DFT results

W₂Fe₃As [P6₃/mmc], parallel (FM) spin order by DFT (PBEsol) → theoretical band gap 0.00 eV